First-principles data

Formula & System & Method & Remark & Binding energy E$_b$ of the tantalum 4f7/2 level with respect to the Fermi energy after calibration to one experimental line [eV] \\
\hline
clean, distorted cubic TaN(100) surface & surface Ta atom (bonded to 5 N, and to O of the adsorbate; 0.1 Å below the adsorbate-free surface's top heavy atom; Ta-N 1.96 to 2.35 Å, Ta-adsorbate O 1.94 Å) beside reacted O3 (split into 3 × O (on Ta)), coverage 0.65 per nm² & PBEsol ΔSCF on r2SCAN+rVV10 geometries & its lab check passed, but had no case like this; the thin slab distorts; the surface is metastable, as it has a lower form; the slab is probably too thin, so it may be 0.4 eV off; its calibration, in a metal, may not carry over; other products may be lower & 24.25 \\